DFT results

substitutional Ge on the Al site at the 180° domain wall lying in the (10-10) plane of wurtzite AlN, IDB* zigzag wall, q = +1, 185 Å² of wall per defect, wall kept planar as it moves / r²SCAN+rVV10 (remark: not checked against measurements; uncorrected for its images' field, which can attract the wall) / barrier for the wall to step through the defect (easier direction) 6.050 eV / barrier for the wall to step through the defect (harder direction) 6.181 eV / highest overall climb for the wall to pass the defect (easier direction) 6.168 eV / highest overall climb for the wall to pass the defect (harder direction) 6.185 eV
N substituting for O at the 180° domain wall on (100) in ferroelectric orthorhombic (Pca2_1) ZrO2, tetragonal mode preserved across the wall, polar layers in registry, charge state -1, defect at (0.25, 0.75, 0.25) in the nonpolar parent cell, 3-fold coordinated O site, one defect per 51 Å² of wall, wall motion with O remaining inside its cation tetrahedron / PBEsol on r²SCAN+rVV10 geometries (remark: not checked against measurements; the fixed cell favours places midway through a step; depends on the cell's width; uncorrected for its images' field, which can attract the wall) / barrier for the wall to step through the defect (easier direction) 0.088 eV / barrier for the wall to step through the defect (harder direction) 0.212 eV / highest overall climb for the wall to pass the defect (easier direction) 0.297 eV / highest overall climb for the wall to pass the defect (harder direction) 0.306 eV
N substituting for O at the 180° domain wall on (010) in ferroelectric orthorhombic (Pca2_1) HfO2, with the tetragonal pattern reversed and the polar layers in register, which is locally Pbca, charge -1, defect at (0.25, 0.75, 0.25) of the non-polar parent's cell, 3-fold O site, one defect per 53 Å² of wall, wall moving with oxygen staying in its cation tetrahedron / PBEsol on r²SCAN+rVV10 geometries (remark: not checked against measurements; uncorrected for its images' field, which can attract the wall) / barrier for the wall to step through the defect (easier direction) 1.791 eV / barrier for the wall to step through the defect (harder direction) 1.835 eV / highest overall climb for the wall to pass the defect (easier direction) 2.123 eV / highest overall climb for the wall to pass the defect (harder direction) 2.165 eV
Gd substituting for Hf at the 180° domain wall on (010) in ferroelectric orthorhombic (Pca2_1) HfO2, with the tetragonal pattern reversed and the polar layers in register, which is locally Pbca, charge -1, defect at (0, 0, 0) of the non-polar parent's cell, one defect per 53 Å² of wall, wall moving with oxygen staying in its cation tetrahedron / LDA on r²SCAN+rVV10 geometries (remark: not checked against measurements; uncorrected for its images' field, which can attract the wall) / barrier for the wall to step through the defect (easier direction) 1.783 eV / barrier for the wall to step through the defect (harder direction) 1.841 eV / highest overall climb for the wall to pass the defect (easier direction) 2.168 eV / highest overall climb for the wall to pass the defect (harder direction) 2.210 eV
substitutional Yb on the Al site at the 180° domain wall lying in the (10-10) plane of wurtzite AlN, IDB* zigzag wall, q = 0, 93 Å² of wall per defect, wall kept planar as it moves / r²SCAN+rVV10 (remark: not checked against measurements) / barrier for the wall to step through the defect (easier direction) 3.225 eV / barrier for the wall to step through the defect (harder direction) 3.345 eV / highest overall climb for the wall to pass the defect (easier direction) 3.307 eV / highest overall climb for the wall to pass the defect (harder direction) 3.345 eV / barrier for the same area of wall without the defect 3.109 eV
substitutional Er on the Al site at the 180° domain wall lying in the (10-10) plane of wurtzite AlN, IDB* zigzag wall, q = 0, 93 Å² of wall per defect, wall kept planar as it moves / LDA on r²SCAN+rVV10 geometries (remark: not checked against measurements) / barrier for the wall to step through the defect (easier direction) 3.073 eV / barrier for the wall to step through the defect (harder direction) 3.196 eV / highest overall climb for the wall to pass the defect (easier direction) 3.146 eV / highest overall climb for the wall to pass the defect (harder direction) 3.196 eV / barrier for the same area of wall without the defect 2.976 eV
Zr in place of Hf at the 180° domain wall on (010) in polar orthorhombic (Pca21) Hf0.5Zr0.5O2, with the tetragonal pattern reversed and the polar layers in register, which is locally Pbca, cations ordered in planes that alternate along c, charge 0, defect at (0, 0, 0) of the non-polar parent's cell, one defect per 53 Å² of wall, wall moving with oxygen crossing the cation plane / r²SCAN+rVV10 (remark: not checked against measurements) / barrier for the wall to step through the defect (easier direction) 0.741 eV / barrier for the wall to step through the defect (harder direction) 0.748 eV / highest overall climb for the wall to pass the defect (easier direction) 0.749 eV / highest overall climb for the wall to pass the defect (harder direction) 0.751 eV / barrier for the same area of wall without the defect 0.743 eV
Y_Hf defect at the head-to-tail 90° (011) domain wall in Pca21 Hf0.5Zr0.5O2, a twin that exchanges b and c, by the operation (a,c,b), cations ordered in planes that alternate along a, charge -1, defect at (0, 0, 0) of the non-polar parent's cell, one defect per 75 Å² of wall, wall moving with oxygen staying in its cation tetrahedron / r²SCAN+rVV10 (remark: not checked against measurements; the periodic cell distorts the wall's potential step; uncorrected for its images' field, which can attract the wall) / barrier for the wall to step through the defect (easier direction) 0.001 eV / barrier for the wall to step through the defect (harder direction) 0.203 eV / highest overall climb for the wall to pass the defect (easier direction) 0.264 eV / highest overall climb for the wall to pass the defect (harder direction) 0.336 eV
Y substituting for Zr at the 180° domain wall on (010) in ferroelectric orthorhombic (Pca2_1) ZrO2, tetragonal mode preserved across the wall, polar layers in registry, charge state -1, defect at (0, 0, 0) in the nonpolar parent cell, one defect per 54 Å² of wall, wall motion with O remaining inside its cation tetrahedron / HSE06 on r²SCAN+rVV10 geometries (remark: not checked against measurements; uncorrected for its images' field, which can attract the wall) / barrier for the wall to step through the defect (easier direction) 0.101 eV / barrier for the wall to step through the defect (harder direction) 0.224 eV / highest overall climb for the wall to pass the defect (easier direction) 0.224 eV / highest overall climb for the wall to pass the defect (harder direction) 0.280 eV
(Al_Hf, V_O) defect pair at the 180° domain wall parallel to (010) in the polar orthorhombic Pca2₁ phase of HfO2, no sign change of the tetragonal X_2⁻ mode, polar layers in register, net charge +1, defect at fractional positions (0, 0, 0) and (0.25, -0.25, -0.25) of the nonpolar parent, O site with CN = 3, wall area 53 Å² per defect, wall migration by the shift-inside path (O stays in its cation tetrahedron) / r²SCAN+rVV10 (remark: not checked against measurements; uncorrected for its images' field, which can attract the wall) / barrier for the wall to step through the defect (easier direction) 0.048 eV / barrier for the wall to step through the defect (harder direction) 0.128 eV / highest overall climb for the wall to pass the defect (easier direction) 0.604 eV / highest overall climb for the wall to pass the defect (harder direction) 0.661 eV
Mg substituting for Zn paired with an O vacancy at the 180° domain wall on (21-30) in wurtzite ZnO, IDB* wall with one kink per 2.5 unit cells, moving by kink propagation, q = 0, defect sites (0.333, 0.667, 0) and (0.333, 0.667, -0.5) in the non-polar parent cell, wall area per defect 89 Å² / PBEsol on r²SCAN+rVV10 geometries (remark: not checked against measurements) / barrier for the wall to step through the defect (easier direction) 0.148 eV / barrier for the wall to step through the defect (harder direction) 0.409 eV / highest overall climb for the wall to pass the defect (easier direction) 0.576 eV / highest overall climb for the wall to pass the defect (harder direction) 1.011 eV / barrier for the same area of wall without the defect 0.482 eV
Si_Al–C_N pair at the 180° (21-30) domain wall in wurtzite AlN, IDB* wall with one kink per 2.5 unit cells, moving by kink propagation, q = 0, defect sites (0.333, 0.667, 0) and (0.333, 0.667, -0.5) in the non-polar parent cell, wall area per defect 82 Å² / r²SCAN on r²SCAN+rVV10 geometries (remark: not checked against measurements) / barrier for the wall to step through the defect (easier direction) 0.506 eV / barrier for the wall to step through the defect (harder direction) 1.237 eV / highest overall climb for the wall to pass the defect (easier direction) 1.208 eV / highest overall climb for the wall to pass the defect (harder direction) 2.038 eV / barrier for the same area of wall without the defect 1.027 eV
H⁺ bound to O at the 180° (010) domain wall in orthorhombic Pca2_1 HfO2, with the tetragonal pattern reversed and the polar layers in register, which is locally Pbca, charge +1, defect at (0.25, 0.75, 0.25) of the non-polar parent's cell, 3-fold O site, one defect per 53 Å² of wall, wall moving with oxygen staying in its cation tetrahedron / PBEsol on r²SCAN+rVV10 geometries (remark: not checked against measurements; a lower path may be missing; uncorrected for its images' field, which can attract the wall) / barrier for the wall to step through the defect (easier direction) 2.315 eV / barrier for the wall to step through the defect (harder direction) 2.357 eV / highest overall climb for the wall to pass the defect (easier direction) 2.343 eV / highest overall climb for the wall to pass the defect (harder direction) 2.357 eV
substitutional O on the N site at the 180° domain wall lying in the (10-10) plane of wurtzite GaN, IDB* zigzag wall, q = +1, 99 Å² of wall per defect, wall kept planar as it moves / LDA on r²SCAN+rVV10 geometries (remark: not checked against measurements; the path didn't fully converge; uncorrected for its images' field, which can attract the wall) / barrier for the wall to step through the defect (easier direction) 3.133 eV / barrier for the wall to step through the defect (harder direction) 3.404 eV / highest overall climb for the wall to pass the defect (easier direction) 3.659 eV / highest overall climb for the wall to pass the defect (harder direction) 3.669 eV
Fe in place of Ti paired with a vacancy of O at the 180° domain wall on (100) in tetragonal PbTiO3, with a and b clamped to SrTiO3, charge +1, defect at (0.5, 0.5, 0.5) and (0, 0.5, 0.5) of the non-polar parent's cell, one defect per 65 Å² of wall, wall moving held flat / r²SCAN+rVV10 (remark: not checked against measurements; uncorrected for its images' field, which can attract the wall) / barrier for the wall to step through the defect (easier direction) 0.085 eV / barrier for the wall to step through the defect (harder direction) 0.338 eV / highest overall climb for the wall to pass the defect (easier direction) 0.653 eV / highest overall climb for the wall to pass the defect (harder direction) 0.654 eV
H substituting for O at the 180° domain wall on (010) in ferroelectric orthorhombic (Pca2_1) Hf0.5Zr0.5O2, sign change of the tetragonal order parameter at a locally Pbca wall, polar sheets in register, layer-by-layer cation order along c, charge +1 defect at (x, y, z) = (0.25, 0.25, 0.25) of the nonpolar parent cell, 4-fold O site, one every 53 Å² of wall, O crosses the metal plane during wall migration / HSE06 on r²SCAN+rVV10 geometries (remark: not checked against measurements; uncorrected for its images' field, which can attract the wall) / barrier for the wall to step through the defect (easier direction) 1.019 eV / barrier for the wall to step through the defect (harder direction) 1.054 eV / highest overall climb for the wall to pass the defect (easier direction) 1.077 eV / highest overall climb for the wall to pass the defect (harder direction) 1.085 eV